Simulation summary

NiSi (Pnma), I migration by the interstitial mechanism, at rest I takes a site of Si and pushes that atom out, in the fastest direction, along [010], under 1 bar of I2, as if the solution stayed dilute and no compound formed; PBEsol + harmonic transition-state theory on rescaled r2SCAN geometries and vibrations (remark: not checked against measurements; the lowest interstitial has a host atom off its site, which may take a high barrier to reach; the small cell strains the interstitial, raising its energy; the small cell strains the saddle, raising its energy; one saddle of the network is mostly a move of host atoms, with an assumed prefactor); log10 of the permeability in atoms/(m s) (100 °C): -94.8; log10 of the permeability in atoms/(m s) (400 °C): -44.9; log10 of the permeability in atoms/(m s) (800 °C): -21.7
MoC (P-6m2), F migration by the interstitial mechanism, on the way F takes a site of C and pushes that atom out, in the fastest direction, along [001], under 1 bar of F2, as if the solution stayed dilute and no compound formed; RPBE + harmonic transition-state theory on rescaled r2SCAN geometries and vibrations (remark: not checked against measurements); log10 of the permeability in atoms/(m s) (100 °C): -51.3; log10 of the permeability in atoms/(m s) (400 °C): -20.3; log10 of the permeability in atoms/(m s) (800 °C): -5.9
cubic Al (Fm-3m), Ar diffusing interstitially, lowest-energy state has Ar occupying an Al site with that Al displaced, Ar partial pressure 1 bar, assuming dilute solution and no compound; PBEsol + harmonic transition-state theory on rescaled r2SCAN geometries and vibrations (remark: not checked against measurements; the small cell strains the interstitial, raising its energy; the small cell strains the saddle, raising its energy; reaching this path from the most stable site may cost more); log10 of the permeability in atoms/(m s) (100 °C): -91.1; log10 of the permeability in atoms/(m s) (400 °C): -43.2; log10 of the permeability in atoms/(m s) (800 °C): -21.0
Ti2AlN (P63/mmc), F migration by the interstitial mechanism, in the fastest direction, within the (001) plane, under 1 bar each of HF and H2, as if the solution stayed dilute and no compound formed; r2SCAN + harmonic transition-state theory (remark: not checked against measurements; one saddle of the network is mostly a move of host atoms, with an assumed prefactor); log10 of the permeability in atoms/(m s) (100 °C): 0.4; log10 of the permeability in atoms/(m s) (400 °C): 8.2; log10 of the permeability in atoms/(m s) (800 °C): 11.9
hexagonal AlCTa$_2$ (P6$_3$/mmc), B diffusing interstitially, stable site: B in place of C, C pushed out, fastest path inside the (001) plane, 1 bar partial pressure of both B$_2$H$_6$ and H$_2$, dilute, no compound forming; PBEsol + harmonic transition-state theory on rescaled r2SCAN geometries and vibrations (remark: not checked against measurements; the lowest interstitial has a host atom off its site, which may take a high barrier to reach; in the undisturbed crystal it would dissolve less, bind to vacancies more strongly and perhaps move faster; reaching this path from the most stable site may cost more); log10 of the permeability in atoms/(m s) (100 °C): -1.4; log10 of the permeability in atoms/(m s) (400 °C): 11.3
trigonal CW$_2$ (P-31m), O diffusing interstitially, parallel to the (001) plane, where diffusion is fastest, p(O$_2$) = 1 bar, dilute limit, compound formation neglected; r2SCAN + harmonic transition-state theory (remark: not checked against measurements; beyond the dilute limit, so only a formal value); log10 of the permeability in atoms/(m s) (100 °C): 9.3; log10 of the permeability in atoms/(m s) (400 °C): 12.8
cubic NZr (Fm-3m), O diffusing interstitially, exposed to O$_2$ at 1 bar, extrapolated from infinite dilution, ignoring compound formation; PBEsol + harmonic transition-state theory on rescaled r2SCAN geometries and vibrations (remark: not checked against measurements); log10 of the permeability in atoms/(m s) (400 °C): 2.5; log10 of the permeability in atoms/(m s) (800 °C): 8.4
orthorhombic Si$_2$Ti (Cmcm), Br diffusing interstitially, in its stable configuration Br displaces Si and occupies its site, along [001], where diffusion is fastest, Br$_2$ pressure of 1 bar, dilute limit assumed, compound formation neglected; PBEsol + harmonic transition-state theory on rescaled r2SCAN geometries and vibrations (remark: not checked against measurements; the lowest interstitial has a host atom off its site, which may take a high barrier to reach; the small cell strains the saddle, raising its energy; one hop wasn't confirmed by a DFT saddle, so a barrier may be higher; a lower path may have been missed; reaching this path from the most stable site may cost more); log10 of the permeability in atoms/(m s) (100 °C): -99.2; log10 of the permeability in atoms/(m s) (400 °C): -47.1; log10 of the permeability in atoms/(m s) (800 °C): -22.9
hexagonal B$_2$Hf (P6/mmm), Cl diffusing interstitially, ∥ [001] (fastest axis), P_HCl = P_H$_2$ = 1 bar, dilute behavior assumed, formation of compound phases excluded; RPBE + harmonic transition-state theory on rescaled r2SCAN geometries and vibrations (remark: not checked against measurements); log10 of the permeability in atoms/(m s) (100 °C): -173.5; log10 of the permeability in atoms/(m s) (400 °C): -88.5; log10 of the permeability in atoms/(m s) (800 °C): -49.0
VSi2 (P6222), S migration by the interstitial mechanism, on the way S takes a site of Si and pushes that atom out, in the fastest direction, within the (001) plane, under 1 bar of S2, as if the solution stayed dilute and no compound formed; r2SCAN + harmonic transition-state theory (remark: not checked against measurements; an unconverged hop may be higher; reaching this path from the most stable site may cost more); log10 of the permeability in atoms/(m s) (100 °C): -56.7; log10 of the permeability in atoms/(m s) (400 °C): -24.0; log10 of the permeability in atoms/(m s) (800 °C): -8.8
hexagonal NTa (P-62m), O diffusing interstitially, in-plane (001) diffusion, fastest direction, O kicking out N, 1 bar H$_2$O / 1 bar H$_2$, dilute-solution limit without compound formation; RPBE + harmonic transition-state theory on rescaled r2SCAN geometries and vibrations (remark: not checked against measurements; a lower path may have been missed); log10 of the permeability in atoms/(m s) (100 °C): -46.3; log10 of the permeability in atoms/(m s) (400 °C): -16.3; log10 of the permeability in atoms/(m s) (800 °C): -2.2
Nb (Im-3m), F migration by the interstitial mechanism, under 1 bar of F2, as if the solution stayed dilute and no compound formed; RPBE + harmonic transition-state theory on rescaled r2SCAN geometries and vibrations (remark: not checked against measurements; beyond the dilute limit, so only a formal value); log10 of the permeability in atoms/(m s) (100 °C): 30.2; log10 of the permeability in atoms/(m s) (400 °C): 24.7; log10 of the permeability in atoms/(m s) (800 °C): 22.3
cubic AlIr (Pm-3m), Ar diffusing interstitially, in a 1 bar argon atmosphere, treated as a dilute solid solution with no compound phases; r2SCAN+rVV10 + harmonic transition-state theory on rescaled r2SCAN geometries and vibrations (remark: not checked against measurements; the real crystal is probably full of vacancies, unlike this ideal one; the small cell strains the interstitial, raising its energy; the small cell strains the saddle, raising its energy); log10 of the permeability in atoms/(m s) (100 °C): -193.5; log10 of the permeability in atoms/(m s) (400 °C): -100.4; log10 of the permeability in atoms/(m s) (800 °C): -57.2
cubic AlRu (Pm-3m), Br diffusing interstitially, exposed to Br$_2$ at 1 bar, extrapolated from infinite dilution, ignoring compound formation; PBEsol + harmonic transition-state theory on rescaled r2SCAN geometries and vibrations (remark: not checked against measurements; the small cell strains the interstitial, raising its energy; the small cell strains the saddle, raising its energy); log10 of the permeability in atoms/(m s) (100 °C): -85.2; log10 of the permeability in atoms/(m s) (400 °C): -39.3; log10 of the permeability in atoms/(m s) (800 °C): -17.9
hexagonal Co (P6$_3$/mmc), C diffusing interstitially, FM, fastest direction, parallel to the (001) plane, p(CH$_4$) = p(H$_2$) = 1 bar, dilute limit assumed, compound formation neglected; PBEsol + harmonic transition-state theory on rescaled RPBE geometries and vibrations (remark: the same calculation in RPBE missed its lab check on diffusivities); log10 of the permeability in atoms/(m s) (100 °C): -11.9; log10 of the permeability in atoms/(m s) (400 °C): 6.1
cubic NiSi$_2$ (Fm-3m), O diffusing interstitially, p(H$_2$O) = p(H$_2$) = 1 bar, assuming a dilute solution and no compound formation; PBEsol + harmonic transition-state theory on rescaled r2SCAN geometries and vibrations (remark: not checked against measurements); log10 of the permeability in atoms/(m s) (100 °C): -9.0; log10 of the permeability in atoms/(m s) (400 °C): 4.3; log10 of the permeability in atoms/(m s) (800 °C): 10.6
cubic Pd (Fm-3m), Br diffusing interstitially, p(HBr) = p(H$_2$) = 1 bar, assuming a dilute solution and no compound formation; RPBE + harmonic transition-state theory on rescaled r2SCAN geometries and vibrations (remark: not checked against measurements; run without spin, though r2SCAN would give the crystal moments; the small cell strains the interstitial, raising its energy; the small cell strains the saddle, raising its energy; the barrier differs much at the rougher settings that chose the path); log10 of the permeability in atoms/(m s) (100 °C): -49.1; log10 of the permeability in atoms/(m s) (400 °C): -19.4; log10 of the permeability in atoms/(m s) (800 °C): -5.6
cubic CHf (Fm-3m), F diffusing interstitially, F replacing C at rest, the C atom kicked out, gas reference HF and H$_2$ at 1 bar each, dilute, no compounds formed; r2SCAN + harmonic transition-state theory (remark: not checked against measurements; reaching this path from the most stable site may cost more); log10 of the permeability in atoms/(m s) (100 °C): -58.8; log10 of the permeability in atoms/(m s) (400 °C): -24.6; log10 of the permeability in atoms/(m s) (800 °C): -8.7
WN (Pm-3m), Br migration by the interstitial mechanism, at rest Br takes a site of N and pushes that atom out, under 1 bar of Br2, as if the solution stayed dilute and no compound formed; r2SCAN+rVV10 + harmonic transition-state theory on rescaled r2SCAN geometries and vibrations (remark: not checked against measurements; the lowest interstitial has a host atom off its site, which may take a high barrier to reach; in the undisturbed crystal it would dissolve less, bind to vacancies much more strongly and perhaps move faster; the small cell strains the interstitial, raising its energy; one saddle of the network is mostly a move of host atoms, with an assumed prefactor; a lower path may have been missed); log10 of the permeability in atoms/(m s) (100 °C): -120.6; log10 of the permeability in atoms/(m s) (400 °C): -59.4; log10 of the permeability in atoms/(m s) (800 °C): -31.0
tetragonal Al$_3$Ti (I4/mmm), He diffusing interstitially, (001) plane, fastest direction, P_He = 1 bar, dilute-solution assumption, ignoring compound formation; r2SCAN + harmonic transition-state theory (remark: not checked against measurements); log10 of the permeability in atoms/(m s) (100 °C): -40.5; log10 of the permeability in atoms/(m s) (400 °C): -14.8; log10 of the permeability in atoms/(m s) (800 °C): -2.8
trigonal NTa$_2$ (P-31m), Br diffusing interstitially, parallel to the (001) plane, where diffusion is fastest, p(Br$_2$) = 1 bar, dilute limit, compound formation neglected; r2SCAN+rVV10 + harmonic transition-state theory on rescaled r2SCAN geometries and vibrations (remark: not checked against measurements; the lowest interstitial has a host atom off its site, which may take a high barrier to reach; in the undisturbed crystal it would dissolve less, bind to vacancies more strongly and perhaps move faster; the small cell strains the interstitial, raising its energy; the small cell strains the saddle, raising its energy; reaching this path from the most stable site may cost more); log10 of the permeability in atoms/(m s) (100 °C): -93.2; log10 of the permeability in atoms/(m s) (400 °C): -44.4; log10 of the permeability in atoms/(m s) (800 °C): -21.7
cubic Ni (Fm-3m), I diffusing interstitially, ferromagnetic, at rest I takes a site of Ni and pushes that atom out, under 1 bar each of HI and H2, as if the solution stayed dilute and no compound formed; PBEsol + harmonic transition-state theory on rescaled RPBE geometries and vibrations (remark: not checked against measurements; the lowest interstitial has a host atom off its site, which may take a high barrier to reach; in the undisturbed crystal it would dissolve less, bind to vacancies more strongly and perhaps move faster; the small cell strains the interstitial, raising its energy; the small cell strains the saddle, raising its energy); log10 of the permeability in atoms/(m s) (100 °C): -85.6; log10 of the permeability in atoms/(m s) (400 °C): -39.7; log10 of the permeability in atoms/(m s) (800 °C): -18.3